Calculated properties

With scalar-relativistic MP2, we obtain for an isolated neutral Na–Re atom pair (lowest electronic state found, relative to the separated-atom limit) (remark: not checked against measurements) an interaction energy (0.3 Å apart) of 5007.2 eV, an interaction energy (0.35 Å apart) of 3332.7 eV, an interaction energy (0.4 Å apart) of 2312.6 eV, an interaction energy (0.45 Å apart) of 1653.2 eV, an interaction energy (0.5 Å apart) of 1201.2 eV and an interaction energy (0.6 Å apart) of 652.3 eV. With DD-r2SCAN, we obtain for the vacancy–Nb complex (VO–NbHf) in baddeleyite-type HfO$_{2}$ (O site with 3 Hf ligands, mean bond length 2.08 Å, net spin moment 1 μB when the charge is -2 and 2 μB when it is -3, metastable geometry at charge -2) (remark: a lower electronic state was found; the spin is unsure) a mass-weighted displacement ΔQ between the charge states (-2/-3) of 2.44 amu^½ Å and a largest displacement of an atom between the charge states (-2/-3) of 0.14 Å. Calculations on off-center substitutional Cl at the Cu site in Cu$_{2}$Al$_{3}$ (P$\bar{3}$m1) with GGA-PBEsol (remark: not checked against measurements) yield a formation energy relative to that of Cl's most stable site (extreme Cu-rich limit, where a native defect costs no energy) of 0.03 eV, a formation energy relative to that of Cl's most stable site (extreme Al-rich limit, where a native defect costs no energy) of 0.00 eV and a formation energy relative to that of Cl's most stable site (chemical potentials midway between their two extremes) of 0.00 eV. Calculations on an ordered monolayer of the thiol C11H24OS (R-SH → RS* + ½ H2, R = 11-hydroxyundecyl) on bare TiN(100) (4.48 molecules per nm², 2 per cell) with optB88-vdW on rev-vdW-DF2 geometries (remark: not checked against measurements; noisy by about 0.05 eV) yield a work function of the uncoated surface of 3.18 eV.